{"compound": "monoclinic SrCa₄S₅", "space_group": "C2/m, monoclinic", "system": "neutral vacant sulfur site (next to 5 Ca and 1 Sr), relative to the pure elements, supercell of 30 atoms", "method": "MACE-MPA-0 (machine-learned potential)", "formation energy [eV]": 4.59}
{"compound": "tetragonal CoPd₄Al₅", "space_group": "P4/mmm, tetragonal", "system": "(1 1 0) slab, slab thickness = 4.2 Å", "method": "HISS", "remark": "doubtful: it includes the strain energy of another functional's geometry", "surface energy [J/m²]": 1.45}
{"compound": "hexagonal CoNi", "space_group": "P6̄m2, hexagonal", "method": "r2SCAN meta-GGA", "volume [Å³ per atom]": 10.6}
{"compound": "monoclinic Cs₂MoO₂S₂", "space_group": "C2/c, monoclinic", "system": "(0 0 1) slab, slab thickness = 13.1 Å", "method": "rSCAN", "remark": "doubtful: it includes the strain energy of another functional's geometry", "surface energy [J/m²]": 0.13}
{"compound": "hexagonal Zr₃NbC₂N₂", "space_group": "P6̄m2, hexagonal", "system": "(112̄0) slab, slab thickness = 6.3 Å", "method": "r2SCAN meta-GGA", "mean distance to the nearest neighbour [Å]": 2.138, "distance between the film's outermost nuclei [Å]": 4.841, "shortest distance between two atoms [Å]": 2.056}
{"compound": "ScZnSn", "space_group": "Pnma", "system": "(100) surface, 13.3 Å film", "method": "HSE06 hybrid DFT", "remark": "doubtful: it includes the strain energy of another functional's geometry", "surface energy [J/m²]": 1.24}
{"compound": "monoclinic KNiCl₃", "space_group": "C2/m, monoclinic", "method": "r2SCAN meta-GGA", "remark": "doubtful: the run may have ended in a false, metastable or unconverged electronic or spin state", "largest spin moment on one atom [μB]": 1.468}
{"compound": "orthorhombic Sc₈P₄Se₃S", "space_group": "Fmm2, orthorhombic", "method": "r2SCAN meta-GGA", "density [g/cm³]": 4.050, "mean distance to the nearest neighbour [Å]": 2.606, "lattice constant a [Å]": 7.555, "lattice constant b [Å]": 10.68, "lattice constant c [Å]": 15.29, "mean distance from Se to its 6 nearest neighbours [Å]": 2.766}
{"compound": "tetragonal CaNb₂Ir₂", "space_group": "I4/mmm, tetragonal", "method": "DFT-LDA", "density of states within about 0.4 eV of the Fermi level [states/eV per atom]": 0.524}
{"compound": "monoclinic SnGe₃C₄", "space_group": "Cm, monoclinic", "method": "HSE06 hybrid DFT", "calculated band gap [eV]": 0.87}
{"compound": "orthorhombic ZrTi₂Pt₄Si₄", "space_group": "Imm2, orthorhombic", "method": "HISS", "calculated band gap [eV]": 0.00}
{"compound": "monoclinic Na₃Mg₂BiO₆", "space_group": "C2/m, monoclinic", "method": "DSH+SOC", "calculated gap between filled and empty levels [eV]": 5.173}
{"compound": "monoclinic In₂SnSe₃", "space_group": "P2₁/m, monoclinic", "system": "cadmium-on-indium substitution (7-fold site), dopant: Cd, 12.5%", "method": "r2SCAN meta-GGA", "calculated widest gap near the Fermi level [eV]": 0.592, "calculated gap between filled and empty levels [eV]": 0.000}
{"compound": "ZrO2", "space_group": "P42/nmc", "system": "Ba substituting for Zr, 1 in 16", "method": "OFR2", "remark": "doubtful: it includes the strain energy of another functional's geometry", "substitution energy [eV]": 6.38}
{"compound": "orthorhombic CsKC₂", "space_group": "Pnma, orthorhombic", "system": "(0 1 0) slab, slab thickness = 8.8 Å", "method": "r2SCAN meta-GGA", "surface energy [J/m²]": 0.31}
{"compound": "trigonal RbGaBiH", "space_group": "P3m1, trigonal", "system": "tellurium-on-bismuth substitution, dopant: Te, 25%", "method": "PBEsol+D3(BJ)", "calculated gap between filled and empty levels [eV]": 0.000}
{"compound": "PuBr3-type NdBr₃", "system": "two-dimensional crystal, 2 ML", "method": "r2SCAN+D3(BJ)", "calculated band gap [eV]": 1.03}
{"compound": "Fe7Pt", "space_group": "Im-3m", "system": "neutral Fe vacancy (next to 8 Fe), 32-atom cell", "method": "HSE06 hybrid DFT", "net spin moment of the cell [μB]": 82.32, "largest spin moment on one atom [μB]": 3.248}
{"compound": "rhombohedral MgYPd₄Sn₂", "space_group": "R3̄m, rhombohedral", "system": "(112̄0) slab, slab thickness = 9.2 Å", "method": "r2SCAN meta-GGA", "work function [eV]": 3.89}
{"compound": "Y₃PdAl₃Si₂", "system": "(101̄0) thin film, slab thickness of about 12 Å, indexed in the ordered cell, Y atoms nearest the surface replaced with Gd", "method": "HISS", "work function [eV]": 2.76}
{"compound": "monoclinic Hg₂Zn₃SeS₃Te", "space_group": "Pm, monoclinic", "method": "PET-OMAD-S (machine-learned potential)", "transverse speed of sound in a polycrystal [km/s]": 1.805, "elastic Debye temperature [K]": 209.5}
{"compound": "YZn2Ge2", "space_group": "Cmcm", "system": "(001) surface, 6.0 Å film", "method": "HISS", "work function [eV]": 4.33}
{"compound": "orthorhombic NaLiTe", "space_group": "Pnma, orthorhombic", "system": "(0 1 0) slab, slab thickness = 9.1 Å", "method": "r2SCAN meta-GGA", "ionization potential [eV]": 4.78}
{"compound": "tetragonal Ta₄GeSi", "space_group": "P4/mcc, tetragonal", "system": "(1 0 1) slab, slab thickness = 7.9 Å", "method": "rev-vdW-DF2", "remark": "doubtful: it includes the strain energy of another functional's geometry", "surface energy [J/m²]": 2.56}